First-principles data

formula	symmetry	method	result
Ti2MgScN	P4/mmm	DFT-r2SCAN	mean atoms-in-molecules (AIM) charge on Sc 1.24 e; mean atoms-in-molecules (AIM) charge on Mg 1.36 e; mean atoms-in-molecules (AIM) charge on Ti -0.20 e; mean atoms-in-molecules (AIM) charge on N -2.20 e
dittmarite-type KMgPO4·H2O	-	DFT-r2SCAN	mean atoms-in-molecules (AIM) charge on K 0.88 e; mean atoms-in-molecules (AIM) charge on Mg 1.77 e; mean atoms-in-molecules (AIM) charge on H 0.63 e; mean atoms-in-molecules (AIM) charge on P 3.86 e; mean atoms-in-molecules (AIM) charge on O -1.55 e
Pb3SBr4	P21/m	r2SCAN+rVV10	mean atoms-in-molecules (AIM) charge on Pb 1.16 e; mean atoms-in-molecules (AIM) charge on S -0.95 e; mean atoms-in-molecules (AIM) charge on Br -0.63 e
PdCuF4	Pnc2	r2SCAN+U	mean atoms-in-molecules (AIM) charge on Cu 1.47 e; mean atoms-in-molecules (AIM) charge on Pd 1.34 e; mean atoms-in-molecules (AIM) charge on F -0.70 e
FeMn3N	Cmmm	DFT-r2SCAN	mean atoms-in-molecules (AIM) charge on Mn 0.62 e; mean atoms-in-molecules (AIM) charge on Fe -0.24 e; mean atoms-in-molecules (AIM) charge on N -1.63 e
Ti3Ta2Nb2	C2/m	DFT-r2SCAN	mean atoms-in-molecules (AIM) charge on Ti 0.82 e; mean atoms-in-molecules (AIM) charge on Ta -0.69 e; mean atoms-in-molecules (AIM) charge on Nb -0.54 e
In2SrAs2	P21/m	r2SCAN+rVV10	mean atoms-in-molecules (AIM) charge on Sr 1.46 e; mean atoms-in-molecules (AIM) charge on In 0.53 e; mean atoms-in-molecules (AIM) charge on As -1.26 e
LiCm2RuO6	P21/c	DFT-r2SCAN	mean atoms-in-molecules (AIM) charge on Li 0.90 e; average QTAIM charge on Cm 2.16 e; mean atoms-in-molecules (AIM) charge on Ru 2.02 e; mean atoms-in-molecules (AIM) charge on O -1.21 e
IrRhBaAs2	I-4m2	DFT-r2SCAN	mean atoms-in-molecules (AIM) charge on Ba 1.29 e; mean atoms-in-molecules (AIM) charge on Rh -0.20 e; mean atoms-in-molecules (AIM) charge on Ir -0.50 e; mean atoms-in-molecules (AIM) charge on As -0.29 e
SnSO4	P-1	r2SCAN+rVV10	mean atoms-in-molecules (AIM) charge on Sn 1.59 e; mean atoms-in-molecules (AIM) charge on S 4.08 e; mean atoms-in-molecules (AIM) charge on O -1.42 e
Sr3Pd4Ge4	I-43m	DFT-r2SCAN	mean atoms-in-molecules (AIM) charge on Sr 1.38 e; mean atoms-in-molecules (AIM) charge on Pd -0.73 e; mean atoms-in-molecules (AIM) charge on Ge -0.30 e
Zn2Cu3Ni3B	P-62m	DFT-r2SCAN	mean atoms-in-molecules (AIM) charge on Ni -0.05 e; mean atoms-in-molecules (AIM) charge on Cu 0.01 e; mean atoms-in-molecules (AIM) charge on Zn 0.16 e; mean atoms-in-molecules (AIM) charge on B -0.20 e
Rh4Ba3Sb4	Immm	r2SCAN+rVV10	mean atoms-in-molecules (AIM) charge on Ba 1.27 e; mean atoms-in-molecules (AIM) charge on Rh -0.71 e; mean atoms-in-molecules (AIM) charge on Sb -0.24 e
Ga5CoDy	P4/mmm	DFT-r2SCAN	mean atoms-in-molecules (AIM) charge on Dy 1.36 e; mean atoms-in-molecules (AIM) charge on Co -0.57 e; mean atoms-in-molecules (AIM) charge on Ga -0.16 e
RhBaN	P42/mmc	DFT-r2SCAN	mean atoms-in-molecules (AIM) charge on Ba 1.34 e; mean atoms-in-molecules (AIM) charge on Rh -0.10 e; mean atoms-in-molecules (AIM) charge on N -1.24 e
In2PtMg	Cmcm	DFT-r2SCAN	mean atoms-in-molecules (AIM) charge on Mg 1.57 e; mean atoms-in-molecules (AIM) charge on Pt -1.95 e; mean atoms-in-molecules (AIM) charge on In 0.19 e
AgPtLa3	P-1	DFT-r2SCAN	mean atoms-in-molecules (AIM) charge on La 1.11 e; mean atoms-in-molecules (AIM) charge on Pt -1.95 e; mean atoms-in-molecules (AIM) charge on Ag -1.38 e
Cs2LiAlH6	P-3m1	DFT-r2SCAN	mean atoms-in-molecules (AIM) charge on Cs 0.80 e; mean atoms-in-molecules (AIM) charge on Li 0.87 e; mean atoms-in-molecules (AIM) charge on Al 2.33 e; mean atoms-in-molecules (AIM) charge on H -0.80 e
BaPdMoO6	P312	DFT-r2SCAN	mean atoms-in-molecules (AIM) charge on Ba 1.72 e; mean atoms-in-molecules (AIM) charge on Pd 1.53 e; mean atoms-in-molecules (AIM) charge on Mo 2.84 e; mean atoms-in-molecules (AIM) charge on O -1.01 e
HfAg2F8	P-3m1	DFT-r2SCAN	mean atoms-in-molecules (AIM) charge on Ag 1.32 e; mean atoms-in-molecules (AIM) charge on Hf 2.92 e; mean atoms-in-molecules (AIM) charge on F -0.69 e
Fe2Eu2Ge2C	C2/m	DFT-r2SCAN	mean atoms-in-molecules (AIM) charge on Eu 1.38 e; mean atoms-in-molecules (AIM) charge on Fe 0.20 e; mean atoms-in-molecules (AIM) charge on Ge -0.90 e; mean atoms-in-molecules (AIM) charge on C -1.35 e
Co9YSi2	I41/amd	DFT-r2SCAN	mean atoms-in-molecules (AIM) charge on Y 1.77 e; mean atoms-in-molecules (AIM) charge on Co -0.23 e; mean atoms-in-molecules (AIM) charge on Si 0.15 e
cesium tetrachloromercurate	Pnma	r2SCAN+rVV10	mean atoms-in-molecules (AIM) charge on Cs 0.88 e; mean atoms-in-molecules (AIM) charge on Hg 0.83 e; mean atoms-in-molecules (AIM) charge on Cl -0.65 e
AlAuHf	P-62m	DFT-r2SCAN	mean atoms-in-molecules (AIM) charge on Hf 1.72 e; mean atoms-in-molecules (AIM) charge on Au -3.25 e; mean atoms-in-molecules (AIM) charge on Al 1.53 e
Mn2PdPt	I4/mmm	DFT-r2SCAN	mean atoms-in-molecules (AIM) charge on Mn 0.88 e; mean atoms-in-molecules (AIM) charge on Pd -0.60 e; mean atoms-in-molecules (AIM) charge on Pt -1.15 e
ThBaTl2Se4	P2/m	r2SCAN+rVV10	mean atoms-in-molecules (AIM) charge on Tl 0.56 e; mean atoms-in-molecules (AIM) charge on Ba 1.42 e; mean atoms-in-molecules (AIM) charge on Th 2.22 e; mean atoms-in-molecules (AIM) charge on Se -1.19 e
NiSc2P2	P63/mmc	DFT-r2SCAN	mean atoms-in-molecules (AIM) charge on Sc 1.68 e; mean atoms-in-molecules (AIM) charge on Ni -0.38 e; mean atoms-in-molecules (AIM) charge on P -1.49 e
InBiRb2Te4	I-42m	r2SCAN+rVV10	mean atoms-in-molecules (AIM) charge on Rb 0.78 e; mean atoms-in-molecules (AIM) charge on Bi 0.74 e; mean atoms-in-molecules (AIM) charge on In 0.80 e; mean atoms-in-molecules (AIM) charge on Te -0.78 e
Cu3Rh	Pm-3m	DFT-r2SCAN	mean atoms-in-molecules (AIM) charge on Rh -0.38 e; mean atoms-in-molecules (AIM) charge on Cu 0.13 e
ordered Ba0.2Sr0.05Ca0.75	P4/mmm	DFT-r2SCAN	mean atoms-in-molecules (AIM) charge on Ba 0.63 e; mean atoms-in-molecules (AIM) charge on Sr 0.89 e; mean atoms-in-molecules (AIM) charge on Ca -0.23 e
Ga6GeTe10	C2	r2SCAN+rVV10	mean atoms-in-molecules (AIM) charge on Ga 0.68 e; mean atoms-in-molecules (AIM) charge on Ge 0.48 e; mean atoms-in-molecules (AIM) charge on Te -0.45 e
BiSnSe2I	P21/m	r2SCAN+rVV10	mean atoms-in-molecules (AIM) charge on Bi 1.16 e; mean atoms-in-molecules (AIM) charge on Sn 0.92 e; mean atoms-in-molecules (AIM) charge on Se -0.81 e; mean atoms-in-molecules (AIM) charge on I -0.46 e